Calculations on the aqueous cleavage of the Si-O bond of Si(OH)2F-OSiH3 (a cluster model of SiO2) by HF (6 further explicit waters, etchant at 1 mol/L, an alternative to the lowest path found, associative path) with PBE0-D3(BJ)/SMD//B3LYP-D4 (remark: this method missed its lab check) yield a ΔG‡(25 °C, largest rise from reactants or any earlier minimum) of 42.5 kJ/mol.
With PBE0-D3(BJ)/SMD//B3LYP-D4, we obtain for the cleavage of the Ge-O bond in GeF3-OSi(OH)3 (a model cluster for Ge silicate) by aqueous HF (associative pathway, second alternative to the lowest one located, 3 additional explicit waters, etchant concentration 1 mol/L) (remark: this method missed its lab check; rough, as a constrained structure stands in for a saddle) a ΔG‡(25 °C, largest rise from reactants or any earlier minimum) of 38.7 kJ/mol.
Calculations on the aqueous cleavage of the Sn-O bond of Sn(OH)3-OSn(OH)2CH3 (a cluster model of a tin-oxo resist) by HF with H3O⁺ (with 3 extra waters treated explicitly, 1 mol L⁻¹ preassembled etchant, metal first coordinates the incoming group) with ωB97M-V/C-PCM//B3LYP-D4 (remark: this method missed its lab check; the metal has fewer neighbors than in many solids, so may react far more easily than its film; the metal may hold too few waters; ωB97M-V's barriers on metals are below measured ones; forms with a further bridge, which can be much lower, were left out) yield a ΔG‡(25 °C, largest rise from reactants or any earlier minimum) of 53.9 kJ/mol and a log10 of the per-bond transition state theory rate in s⁻¹ at 25 °C with 1 M preformed etchant complex of 3.4.
Calculations on the oxidative attack of aqueous H2O2 on the Si–C bond of the Si(OH)2F-CH3 cluster used to model a low-κ organosilicate (3 additional explicit water molecules, 1 M etchant, stepwise oxidation, alternative to the lowest pathway found) with r2SCAN-D4/SMD//B3LYP-D4 (remark: this method missed its lab check) yield a ΔG‡(25 °C, largest rise from reactants or any earlier minimum) of 104.5 kJ/mol.
Calculations on HCl-assisted aqueous H2O2 oxidation of Si-H in the Si(SiH3)(OH)2-H model cluster of silicon (3 additional explicit water molecules, 1 M preassociated etchant, stepwise oxidation) with LC-ωPBE-D3(BJ)/SMD//B3LYP-D4 (remark: this method missed its lab check) yield a ΔG‡(25 °C, largest rise from reactants or any earlier minimum) of 120.8 kJ/mol and a log10 of the per-bond transition state theory rate in s⁻¹ at 25 °C with 1 M preformed etchant complex of -8.4.
With ωB97M-V/C-PCM//B3LYP-D4, we obtain for the Sn-O bond-breaking step in wet etching of a tin-oxo resist by aqueous HCl (cluster model Sn(OH)3-OSn(OH)2CH3) (with 3 extra waters treated explicitly, 1 mol L⁻¹ preassembled etchant, metal first coordinates the incoming group) (remark: this method missed its lab check; the metal has fewer neighbors than in many solids, so may react far more easily than its film; the metal may hold too few waters; ωB97M-V's barriers on metals are below measured ones; forms with a further bridge, which can be much lower, were left out) a ΔG‡(25 °C, largest rise from reactants or any earlier minimum) of 34.0 kJ/mol and a log10 of the per-bond transition state theory rate in s⁻¹ at 25 °C with 1 M preformed etchant complex of 6.8.
Calculations on F⁻-assisted aqueous H2O2 oxidation of Si-H in the Si(SiH3)2(OH)-H model cluster of silicon (3 additional explicit water molecules, 1 M preassociated etchant, stepwise oxidation) with DLPNO-CCSD(T)/CBS//B3LYP-D4 plus ωB97M-V/SMD solvation (remark: this method missed its lab check) yield a ΔG‡(25 °C, largest rise from reactants or any earlier minimum) of 87.3 kJ/mol and a log10 of the per-bond transition state theory rate in s⁻¹ at 25 °C with 1 M preformed etchant complex of -2.5.
With LC-ωPBE-D3(BJ)/SMD//B3LYP-D4, we obtain for Mo–N bond scission by H3PO4(aq) in the MoO2(OH)-NHMoO2OH cluster model of an oxidized Mo nitride surface (3 additional explicit water molecules, 1 M etchant, alternative to the lowest pathway found, incoming group binds to the metal first) (remark: this method missed its lab check; rough, as a constrained structure stands in for a saddle; the metal has fewer neighbors than in many solids, so may react far more easily than its film; the metal may hold too few waters; ωB97M-V's barriers on metals are below measured ones; forms with a further bridge, which can be much lower, were left out) a ΔG‡(25 °C, largest rise from reactants or any earlier minimum) of 23.1 kJ/mol.
Calculations on the wet chemical oxidation of the Si-Ge bond in SiGe (cluster model SiF3-Ge(SiH3)3) by aqueous H2O2 (explicit solvation by 3 extra waters, 1 molar etchant, oxidation in more than one elementary step) with PBE0-D3(BJ)/SMD//B3LYP-D4 (remark: this method missed its lab check; ωB97M-V's barriers for Ge and SiGe are far above those from measured etch rates) yield a ΔG‡(25 °C, largest rise from reactants or any earlier minimum) of 44.0 kJ/mol and a decadic logarithm of the Eyring–Polanyi rate per bond in s⁻¹ at 25 °C with etchant at 1 mol dm⁻³ of 5.1.
Calculations on aqueous Zr-O scission with HF as the etching species (Zr(OH)2F-OZr(OH)3 cluster for ZrO2) (3 added explicit waters, c(etchant) = 1 mol/L, via initial addition of the new group to the metal) with r2SCAN-D4/SMD//B3LYP-D4 (remark: this method missed its lab check; the metal has fewer neighbors than in many solids, so may react far more easily than its film; the metal may hold too few waters; ωB97M-V's barriers on metals are below measured ones; forms with a further bridge, which can be much lower, were left out) yield a ΔG‡(25 °C, largest rise from reactants or any earlier minimum) of 44.5 kJ/mol and a decadic logarithm of the Eyring–Polanyi rate per bond in s⁻¹ at 25 °C with etchant at 1 mol dm⁻³ of 5.0.
Calculations on the cleavage of the Ge–Si bond by aqueous F⁻ in the Ge(OH)F2-SiH3 cluster model of SiGe (3 additional explicit H₂O, etchant at 1 mol L⁻¹, associative reaction path) with ωB97M-V/C-PCM//B3LYP-D4 (remark: this method missed its lab check; ωB97M-V's barriers for Ge and SiGe are far above those from measured etch rates) yield a ΔG‡(25 °C, largest rise from reactants or any earlier minimum) of 150.0 kJ/mol and a decadic logarithm of the Eyring–Polanyi rate per bond in s⁻¹ at 25 °C with etchant at 1 mol dm⁻³ of -13.5.
Calculations on the breaking of the silicon–silicon bond in SiF3-Si(SiH3)2GeH3 (a molecular model of SiGe) by the F⁻ ion in water (3 additional explicit H₂O, etchant at 1 mol L⁻¹, associative reaction path) with r2SCAN-D4/SMD//B3LYP-D4 (remark: this method missed its lab check; the vibrations don't confirm a saddle) yield a ΔG‡(25 °C, largest rise from reactants or any earlier minimum) of 35.1 kJ/mol and a decadic logarithm of the Eyring–Polanyi rate per bond in s⁻¹ at 25 °C with etchant at 1 mol dm⁻³ of 6.6.
Calculations on the aqueous reaction Ti(OH)3-NHTi(OH)3 + F⁻ (Ti–N cleavage, cluster model of an oxidized Ti nitride surface) (3 added explicit waters, c(etchant) = 1 mol/L, via initial addition of the new group to the metal) with r2SCAN-D4/SMD//B3LYP-D4 (remark: this method missed its lab check; the metal has fewer neighbors than in many solids, so may react far more easily than its film; the metal may hold too few waters; ωB97M-V's barriers on metals are below measured ones; forms with a further bridge, which can be much lower, were left out) yield a ΔG‡(25 °C, largest rise from reactants or any earlier minimum) of 20.7 kJ/mol and a decadic logarithm of the Eyring–Polanyi rate per bond in s⁻¹ at 25 °C with etchant at 1 mol dm⁻³ of 9.2.
With PBE0-D3(BJ)/SMD//B3LYP-D4, we obtain for aqueous Si-O scission with H3PO4 as the etching species (Si(OH)F2-OSiH3 cluster for SiO2) (no added explicit waters, c(etchant) = 1 mol dm⁻³, via an associative pathway) (remark: this method missed its lab check) a ΔG‡(25 °C, largest rise from reactants or any earlier minimum) of 53.9 kJ/mol and a decadic logarithm of the Eyring–Polanyi rate per bond in s⁻¹ at 25 °C with etchant at 1 mol dm⁻³ of 3.3.
Calculations on neutral hydrolysis in water of the Si–C linkage in Si(OH)3–CF3 (cluster model of a low-k film as made or after plasma exposure) (alternative associative route rather than the lowest found, in neat water with 3 additional explicit waters) with PBE0-D3(BJ)/SMD//B3LYP-D4 (remark: this method missed its lab check) yield a ΔG‡(25 °C, largest rise from reactants or any earlier minimum) of 99.3 kJ/mol.
Calculations on the hydrolytic cleavage of the Si-O bond in aqueous Si(CH3)(OH)2-OH (a cluster representing a low-k OSG dielectric) (microsolvated by 3 additional waters, in pure water, associative channel) with PBE0-D3(BJ)/SMD//B3LYP-D4 (remark: this method missed its lab check) yield a ΔG‡(25 °C, largest rise from reactants or any earlier minimum) of 110.4 kJ/mol and a log₁₀(k_TST/s⁻¹) per bond (pure H₂O, 25 °C) of -6.6.
Calculations on the solution-phase oxidation by HO2⁻ of the Ge–Si linkage in GeHF2–SiH3 (a cluster mimicking SiGe, with water as solvent) (explicit solvation by 3 extra waters, 1 molar etchant, oxidation in more than one elementary step) with ωB97M-V/C-PCM//B3LYP-D4 (remark: this method missed its lab check; counts from a minimum that may not be reached; ωB97M-V's barriers for Ge and SiGe are far above those from measured etch rates) yield a ΔG‡ at 25 °C (maximum rise in G from the reactants or any prior on- or off-path minimum) of 67.1 kJ/mol and a decadic logarithm of the Eyring–Polanyi rate per bond in s⁻¹ at 25 °C with etchant at 1 mol dm⁻³ of 1.0.
Calculations on the aqueous cleavage of the Si-O bond of Si(CH2CH2CF3)(CH3)2-OSiH3 (a cluster model of a silylated oxide or low-k film) by HF2⁻ (3 further explicit waters, etchant at 1 mol/L, an alternative to the lowest path found, direct path with no adduct) with ωB97M-V/C-PCM//B3LYP-D4 (remark: this method missed its lab check) yield a ΔG‡(25 °C, largest rise from reactants or any earlier minimum) of 103.3 kJ/mol.
Calculations on the aqueous oxidation of the Si-Si bond of SiH2(SiH3)-SiH3 (a cluster model of silicon) by HO2⁻ (no further explicit waters, etchant at 1 mol/L, multistep oxidation) with DLPNO-CCSD(T)/CBS//B3LYP-D4 plus ωB97M-V/SMD solvation (remark: this method missed its lab check; with so few waters the barrier may be far off) yield a ΔG‡(25 °C, largest rise from reactants or any earlier minimum) of 31.4 kJ/mol and a decadic logarithm of the Eyring–Polanyi rate per bond in s⁻¹ at 25 °C with etchant at 1 mol dm⁻³ of 7.3.
With ωB97M-V/SMD//B3LYP-D4, we obtain for the breaking of the Si-N bond of Si(OSiH3)2(NH2)-NHSiH3 by HF together with H3PO4 in water (silicon oxynitride cluster model) (associative route in 1 M pre-associated etchant with 3 extra explicit solvent waters, an alternative to the lowest-lying route located) (remark: this method missed its lab check; a structure keeps a stray imaginary mode; ωB97M-V's Si-N barriers are far below those from measured etch rates) a ΔG‡(25 °C, largest rise from reactants or any earlier minimum) of 71.3 kJ/mol.
With ωB97M-V/C-PCM//B3LYP-D4, we obtain for aqueous-phase Si–H scission by OH⁻ in the Si(SiH3)3-H cluster model of Si (no added explicit waters, c(etchant) = 1 mol dm⁻³, via an associative pathway) (remark: this method missed its lab check; with so few waters the barrier may be far off) a ΔG‡(25 °C, largest rise from reactants or any earlier minimum) of 44.4 kJ/mol and a decadic logarithm of the Eyring–Polanyi rate per bond in s⁻¹ at 25 °C with etchant at 1 mol dm⁻³ of 5.0.
With PBE0-D3(BJ)/SMD//B3LYP-D4, we obtain for the aqueous cleavage of the Zn-O bond of Zn(OH)(H2O)2-OGa(OH)2(H2O) (a cluster model of an oxide of In, Ga, Zn or Sn, such as IGZO or ITO) by HF (3 further explicit waters, etchant at 1 mol/L, a path on which the metal first binds the new group) (remark: this method missed its lab check; the metal has fewer neighbors than in many solids, so may react far more easily than its film; the metal may hold too few waters; ωB97M-V's barriers on metals are below measured ones; forms with a further bridge, which can be much lower, were left out) a ΔG‡(25 °C, largest rise from reactants or any earlier minimum) of 32.3 kJ/mol and a decadic logarithm of the Eyring–Polanyi rate per bond in s⁻¹ at 25 °C with etchant at 1 mol dm⁻³ of 7.1.
Calculations on the cleavage of the Si-N bond in Si(NHSiH3)2(NH2)-NH2 (Si3N4 cluster model) by aqueous HF in the presence of H3PO4 (associative route in 1 M pre-associated etchant with 3 extra explicit solvent waters, an alternative to the lowest-lying route located) with r2SCAN-D4/SMD//B3LYP-D4 (remark: this method missed its lab check; ωB97M-V's Si-N barriers are far below those from measured etch rates) yield a ΔG‡(25 °C, largest rise from reactants or any earlier minimum) of 42.8 kJ/mol.
Calculations on the aqueous cleavage of the Hf-O bond of Hf(OH)3-OZr(OH)3 (a cluster model of doped or mixed HfO2) by H2O2 (keeping its O-O bond) (3 further explicit waters, etchant at 1 mol/L, an alternative to the lowest path found, a path on which the metal first binds the new group) with ωB97M-V/SMD//B3LYP-D4 (remark: this method missed its lab check; the metal has fewer neighbors than in many solids, so may react far more easily than its film; the metal may hold too few waters; ωB97M-V's barriers on metals are below measured ones; forms with a further bridge, which can be much lower, were left out) yield a ΔG‡(25 °C, largest rise from reactants or any earlier minimum) of 61.9 kJ/mol.
Calculations on the aqueous cleavage of the Si-O bond of Si(NH2)(OH)2-OSiH3 (a cluster model of silicon oxynitride) by HF with HCl (3 further explicit waters, etchant at 1 mol/L, its parts already together, associative path) with LC-ωPBE-D3(BJ)/SMD//B3LYP-D4 (remark: this method missed its lab check; probably overstates the barrier, as another protonated group would leave first) yield a ΔG‡(25 °C, largest rise from reactants or any earlier minimum) of 42.8 kJ/mol and a log10 of the per-bond transition state theory rate in s⁻¹ at 25 °C with 1 M preformed etchant complex of 5.3.
Calculations on the cleavage of the Si–Si bond in the Si cluster model SiF3-SiH2OH by aqueous HF2⁻ (3 additional explicit H₂O, etchant at 1 mol L⁻¹, associative reaction path) with LC-ωPBE-D3(BJ)/SMD//B3LYP-D4 (remark: this method missed its lab check) yield a ΔG‡(25 °C, largest rise from reactants or any earlier minimum) of 77.6 kJ/mol and a decadic logarithm of the Eyring–Polanyi rate per bond in s⁻¹ at 25 °C with etchant at 1 mol dm⁻³ of -0.8.
Calculations on the Si–Si cleavage step in silicon wet etching by aqueous OH⁻ with N(CH3)4⁺ (cluster model SiH2(OH)-SiH3) (1 M pre-complexed etchant, +3 explicit H2O, associative route) with LC-ωPBE-D3(BJ)/SMD//B3LYP-D4 (remark: this method missed its lab check) yield a ΔG‡(25 °C, largest rise from reactants or any earlier minimum) of 56.4 kJ/mol and a log10 of the per-bond transition state theory rate in s⁻¹ at 25 °C with 1 M preformed etchant complex of 2.9.
With ωB97M-V/SMD//B3LYP-D4, we obtain for the wet chemical oxidation of the Si-Ge bond in SiGe (cluster model SiH(GeH3)2-GeH3) by aqueous H2SO5 (+3 explicit H2O, [preassociated etchant] = 1 M, one-step oxidation) (remark: this method missed its lab check; ωB97M-V's barriers for Ge and SiGe are far above those from measured etch rates) a ΔG‡(25 °C, largest rise from reactants or any earlier minimum) of 142.8 kJ/mol and a log10 of the per-bond transition state theory rate in s⁻¹ at 25 °C with 1 M preformed etchant complex of -12.2.
Calculations on the aqueous cleavage of the Si-O bond of Si(OH)2F-OH by two HF (3 further explicit waters, etchant at 1 mol/L, its parts already together, an alternative to the lowest path found, associative path) with LC-ωPBE-D3(BJ)/SMD//B3LYP-D4 (remark: this method missed its lab check) yield a ΔG‡(25 °C, largest rise from reactants or any earlier minimum) of 50.4 kJ/mol.
With ωB97M-V/C-PCM//B3LYP-D4, we obtain for the aqueous reaction MoO2(OH)-NHMoO2OH + F⁻ (Mo–N cleavage, cluster model of an oxidized Mo nitride surface) (3 added explicit waters, c(etchant) = 1 mol/L, via initial addition of the new group to the metal) (remark: this method missed its lab check; the metal has fewer neighbors than in many solids, so may react far more easily than its film; the metal may hold too few waters; ωB97M-V's barriers on metals are below measured ones; forms with a further bridge, which can be much lower, were left out) a ΔG‡(25 °C, largest rise from reactants or any earlier minimum) of 34.7 kJ/mol and a decadic logarithm of the Eyring–Polanyi rate per bond in s⁻¹ at 25 °C with etchant at 1 mol dm⁻³ of 6.7.
With LC-ωPBE-D3(BJ)/SMD//B3LYP-D4, we obtain for Hf(OH)3–OHf(OH)3 + H2O (aqueous Hf–O cleavage, HfO2 cluster model) (microsolvated with 1 extra H2O, in neat H2O, hydrolysis mechanism) (remark: this method missed its lab check; the metal has fewer neighbors than in many solids, so may react far more easily than its film; the metal may hold too few waters; ωB97M-V's barriers on metals are below measured ones; forms with a further bridge, which can be much lower, were left out) a ΔG‡(25 °C, largest rise from reactants or any earlier minimum) of 46.0 kJ/mol and a log₁₀(k_TST/s⁻¹) per bond (pure H₂O, 25 °C) of 4.7.
Calculations on the solution-phase oxidation by HO2⁻ of the Si–Ge linkage in Si(OH)3–Ge(SiH3)3 (a cluster mimicking SiGe, with water as solvent) (explicit solvation by 3 extra waters, 1 molar etchant, oxidation in more than one elementary step) with LC-ωPBE-D3(BJ)/SMD//B3LYP-D4 (remark: this method missed its lab check; another path, with a much lower barrier, may be taken instead; ωB97M-V's barriers for Ge and SiGe are far above those from measured etch rates) yield a ΔG‡(25 °C, largest rise from reactants or any earlier minimum) of 60.9 kJ/mol and a decadic logarithm of the Eyring–Polanyi rate per bond in s⁻¹ at 25 °C with etchant at 1 mol dm⁻³ of 2.1.